Computed values

Task: estimate the RPBE result for HfO2 (P21/c) (baddeleyite lattice, a < b < c, β = 100°, stretched along [001], other σ_ij = 0).
Answer: true stress at 1% elongation 2.33 GPa, true stress at 2.5% elongation 5.82 GPa, true stress at 3.8% elongation 8.34 GPa, true stress at 4.4% elongation 9.44 GPa, true stress at 5% elongation 10.4 GPa and true stress at 5.6% elongation 10.9 GPa

Q: What does RPBE give for C (Fd-3m) (under [211] uniaxial tensile stress)?
A: The true stress at 1% elongation is 10.8 GPa, the true stress at 2.5% elongation is 25.7 GPa, the true stress at 5% elongation is 47.5 GPa, the true stress at 7.5% elongation is 65.1 GPa, the true stress at 10% elongation is 78.2 GPa and the true stress at 12.5% elongation is 85.2 GPa.

Q: What does RPBE give for SiC (P63mc) (4H, uniaxial tensile stress along [2-1-10])?
A: The true stress at 1% elongation is 4.41 GPa, the true stress at 2.5% elongation is 10.6 GPa, the true stress at 5% elongation is 19.8 GPa, the true stress at 7.5% elongation is 27.7 GPa, the true stress at 10% elongation is 34.4 GPa and the true stress at 12.5% elongation is 39.9 GPa.

Q: What does RPBE give for GaP (F-43m) (in tension along [110], other stresses relaxed)?
A: The true stress at 15% elongation is 12.2 GPa, the true stress at 17.5% elongation is 13.1 GPa, the true stress at 20% elongation is 13.8 GPa, the true stress at 22.5% elongation is 14.2 GPa, the true stress at 25% elongation is 14.4 GPa and the true stress at 27.5% elongation is 14.3 GPa.

Q: What does DFT-PBEsol give for GaAs (F-43m) (under [210] uniaxial tensile stress)?
A: The true stress at 25% elongation is 11.8 GPa.

Task: estimate the RPBE result for Al (Fm-3m) (under a constant hydrostatic pressure of 8 GPa, in tension along [111], other stresses relaxed, stress and strain counted from the hydrostatic state).
Answer: true stress at 1% elongation 1.31 GPa, true stress at 2.5% elongation 3.13 GPa, true stress at 5% elongation 5.85 GPa, true stress at 7.5% elongation 8.27 GPa, true stress at 10% elongation 10.4 GPa and true stress at 12.5% elongation 12.1 GPa

Task: estimate the RPBE result for Pd (Fm-3m) (under [110] uniaxial tensile stress).
Answer: true stress at 10.6% elongation 3.48 GPa, true stress at 11.2% elongation 3.36 GPa and true stress at 12.5% elongation 2.99 GPa

Q: What does DFT-PBEsol give for a periodically ordered alloy containing 1 Sc_Al per 8 Al lattice sites in AlN (P63mc) (wurtzite, charge-neutral Al7ScN8 supercell, space group P3m1, uniaxial tension along [0001], other stress components relaxed)?
A: The true stress at 15% elongation is 35.5 GPa, the true stress at 16% elongation is 35.5 GPa and the true stress at 17.5% elongation is 35.0 GPa.

Task: estimate the RPBE result for InP (F-43m) (constant hydrostatic P = −2 GPa, tension ∥ [111], other σ_ij relaxed, σ and ε referenced to the state under P alone).
Answer: true stress at 12.5% elongation 6.96 GPa, true stress at 13.8% elongation 6.88 GPa and true stress at 15% elongation 6.61 GPa

Q: What does DFT-PBEsol give for Fe (Im-3m) (in tension along [111], other stresses relaxed) (remark: functionals differ widely for this metal)?
A: The true stress at 1% elongation is 3.11 GPa, the true stress at 2.5% elongation is 6.99 GPa, the true stress at 5% elongation is 11.6 GPa, the true stress at 7.5% elongation is 14.6 GPa, the true stress at 10% elongation is 18.1 GPa and the true stress at 12.5% elongation is 21.8 GPa.

Q: What does DFT-PBEsol give for TiSi2 (Fddd) (C54, lattice parameters b < a < c, under purely uniaxial tensile stress in the [010] direction)?
A: The true stress at 15% elongation is 27.8 GPa, the true stress at 17.5% elongation is 28.9 GPa, the true stress at 20% elongation is 29.0 GPa and the true stress at 22.5% elongation is 28.3 GPa.

Q: What does DFT (r2SCAN) give for TaN (P-6m2) (WC-type crystal, [10-11] tensile test, cell otherwise free to relax)?
A: The true stress at 12.5% elongation is 38.7 GPa, the true stress at 13.8% elongation is 37.7 GPa and the true stress at 15% elongation is 36.6 GPa.

Task: estimate the DFT (r2SCAN) result for Mo (Im-3m) (under a constant hydrostatic tension of 2 GPa, in tension along [111], other stresses relaxed, stress and strain counted from the hydrostatic state).
Answer: true stress at 15% elongation 24.2 GPa, true stress at 17.5% elongation 27.0 GPa and true stress at 20% elongation 29.2 GPa

Q: What does DFT (r2SCAN) give for an ordered alloy with Be on 1 of 16 Si sites in Si (Fd-3m) (neutral Si15Be cell of symmetry F-43m, in tension along [111], other stresses relaxed)?
A: The true stress at 1% elongation is 1.44 GPa, the true stress at 2.5% elongation is 3.21 GPa, the true stress at 5% elongation is 6.24 GPa, the true stress at 7.5% elongation is 9.87 GPa, the true stress at 10% elongation is 13.5 GPa and the true stress at 12.5% elongation is 16.6 GPa.

Task: estimate the DFT (r2SCAN) result for WSi2 (I4/mmm) (C11b structure, under a constant hydrostatic tension of 2 GPa, in tension along [100], other stresses relaxed, stress and strain counted from the hydrostatic state).
Answer: true stress at 1% elongation 4.00 GPa, true stress at 2.5% elongation 9.58 GPa, true stress at 5% elongation 17.8 GPa, true stress at 7.5% elongation 24.9 GPa, true stress at 10% elongation 31.0 GPa and true stress at 12.5% elongation 36.0 GPa

Task: estimate the RPBE result for TaLiO3 (R3c) (LiNbO3-type, uniaxial strain perpendicular to (0001), lateral lattice parameters fixed).
Answer: true stress at 1.2% elongation 2.74 GPa, true stress at 3% elongation 6.52 GPa, true stress at 6% elongation 11.9 GPa and true stress at 9% elongation 16.2 GPa

Q: What does DFT (r2SCAN) give for NbLiO3 (R3c) (LiNbO3-type, uniaxial strain perpendicular to (10-10), lateral lattice parameters fixed)?
A: The true stress at 1.2% elongation is 2.31 GPa, the true stress at 3% elongation is 5.24 GPa, the true stress at 6% elongation is 8.92 GPa, the true stress at 7.5% elongation is 10.0 GPa and the true stress at 8.2% elongation is 9.91 GPa.

Task: estimate the DFT (r2SCAN) result for SiO2 (P3121) (α-quartz structure, in tension along [0001], other stresses relaxed) (remark: past the peak, where the crystal may have given way; past the first instability in r2SCAN).
Answer: true stress at 48.8% elongation 75.6 GPa

Task: estimate the DFT-PBEsol result for Rh (Fm-3m) (uniaxial strain ⊥ (100), zero transverse strain) (remark: past the first instability in r2SCAN).
Answer: true stress at 30% elongation 44.9 GPa and true stress at 33% elongation 44.1 GPa

Q: What does DFT (r2SCAN) give for a periodically ordered alloy containing 1 In_Ga per 4 Ga lattice sites in GaN (P63mc) (wurtzite-type, uncharged Ga3InN4 cell in space group P3m1 with full (0001) monolayers of In, [0001] tensile loading with all other stresses relaxed to zero)?
A: The true stress at 1% elongation is 3.22 GPa, the true stress at 2.5% elongation is 8.01 GPa, the true stress at 5% elongation is 15.7 GPa, the true stress at 7.5% elongation is 22.5 GPa, the true stress at 10% elongation is 28.0 GPa and the true stress at 12.5% elongation is 31.5 GPa.

Q: What does RPBE give for Pt (Fm-3m) (in tension along [110], other stresses relaxed) (remark: sensitive to the electronic smearing)?
A: The true stress at 3.8% elongation is 1.95 GPa, the true stress at 5% elongation is 1.76 GPa and the true stress at 7.5% elongation is 0.81 GPa.

Task: estimate the RPBE result for Ru2Al3 (I4/mmm) (Os2Al3-type structure, in tension along [001], other stresses relaxed).
Answer: true stress at 1% elongation 2.00 GPa, true stress at 2.5% elongation 4.60 GPa, true stress at 5% elongation 7.94 GPa, true stress at 7.5% elongation 10.3 GPa, true stress at 10% elongation 12.1 GPa and true stress at 12.5% elongation 13.5 GPa

Task: estimate the DFT-PBEsol result for Ta (Im-3m) (under [210] uniaxial tensile stress).
Answer: true stress at 15% elongation 17.2 GPa, true stress at 17.5% elongation 17.8 GPa, true stress at 18.8% elongation 17.7 GPa and true stress at 20% elongation 16.8 GPa

Q: What does DFT (r2SCAN) give for In (I4/mmm) (body-centred tetragonal structure, in tension along [001], other stresses relaxed) (remark: in r2SCAN the structure is unstable, or nearly so, even before it's strained)?
A: The true stress at 45% elongation is 4.53 GPa, the true stress at 47.5% elongation is 4.48 GPa and the true stress at 50% elongation is 4.42 GPa.

Task: estimate the DFT (r2SCAN) result for Ga2O3 (C2/m) (β-gallia-type structure, axes b < c < a, β = 104°, in tension along [101], other stresses relaxed).
Answer: true stress at 10.9% elongation 12.6 GPa, true stress at 11.7% elongation 12.3 GPa and true stress at 12.5% elongation 11.7 GPa

Q: What does DFT-PBEsol give for CdTe (F-43m) (in tension along [111], other stresses relaxed)?
A: The true stress at 20% elongation is 6.02 GPa.

Q: What does DFT (r2SCAN) give for Ru (P63/mmc) (constant hydrostatic P = −2 GPa, tension ∥ [2-1-10], other σ_ij relaxed, σ and ε referenced to the state under P alone)?
A: The true stress at 13.8% elongation is 29.7 GPa and the true stress at 15% elongation is 28.1 GPa.

Q: What does DFT-PBEsol give for CoSi2 (Fm-3m) (CaF2-type, under uniaxial tensile stress along [221])?
A: The true stress at 12.5% elongation is 18.3 GPa, the true stress at 15% elongation is 22.5 GPa, the true stress at 17.5% elongation is 26.1 GPa, the true stress at 20% elongation is 28.8 GPa, the true stress at 22.5% elongation is 30.6 GPa and the true stress at 25% elongation is 31.4 GPa.

Task: estimate the DFT (r2SCAN) result for AlNi (Pm-3m) (stretched along [100] with all other stress components relaxed to a constant 8 GPa hydrostatic pressure, stress and strain in excess of their hydrostatic values).
Answer: true stress at 15% elongation 10.5 GPa, true stress at 17.5% elongation 11.7 GPa, true stress at 20% elongation 12.8 GPa, true stress at 22.5% elongation 14.0 GPa, true stress at 25% elongation 16.2 GPa and true stress at 27.5% elongation 18.9 GPa

Q: What does RPBE give for BN (F-43m) (under [100] uniaxial tensile stress) (remark: past the first instability in r2SCAN)?
A: The true stress at 27.5% elongation is 150.6 GPa, the true stress at 30% elongation is 157.4 GPa, the true stress at 32.5% elongation is 162.8 GPa, the true stress at 35% elongation is 167.0 GPa, the true stress at 37.5% elongation is 169.9 GPa and the true stress at 40% elongation is 171.7 GPa.

Q: What does DFT (r2SCAN) give for MoSi2 (I4/mmm) (C11b structure, in uniaxial strain normal to (110), lateral lattice held) (remark: past the first instability in r2SCAN)?
A: The true stress at 12% elongation is 34.3 GPa, the true stress at 15% elongation is 37.6 GPa, the true stress at 18% elongation is 39.6 GPa, the true stress at 21% elongation is 40.3 GPa, the true stress at 24% elongation is 40.0 GPa and the true stress at 27% elongation is 39.0 GPa.

Task: estimate the RPBE result for AlAs (F-43m) (under [111] uniaxial tensile stress).
Answer: true stress at 15% elongation 12.1 GPa, true stress at 16.2% elongation 12.1 GPa, true stress at 17.5% elongation 12.1 GPa and true stress at 20% elongation 11.3 GPa